[PBE+D3] Li₇Cu₂N₃ in R3̄m, rhombohedral: formation energy = -0.43 eV per atom
[GGA-PBE] Ta₂NbP₃ in P6̄, hexagonal: formation energy = -0.40 eV per atom
[r²SCAN] Ag2HOI in Pnma: formation energy = -0.47 eV per atom
[LDA] tantalum pentoxide in Cmmm, orthorhombic, started as P2/m: formation energy = -3.19 eV per atom [measured: Ta2O5 (β, orthorhombic): formation enthalpy -2047.3 kJ/mol]
[SevenNet-0+D3(BJ) (machine-learned potential)] GeSi₃O₈ in P321, trigonal, P321 order with 12% unlike pairs: formation energy = -2.54 eV per atom
[r²SCAN] GeSi₅ in P3m1, trigonal: formation energy = 0.01 eV per atom
[r2SCAN+rVV10] Sn4Se3Te in Pm: formation energy = -0.42 eV per atom
[GGA-PBE] BaSr₂Hf₃O₉ in P3̄m1, trigonal (remark: doubtful: it includes the strain energy of another functional's geometry): formation energy = -3.37 eV per atom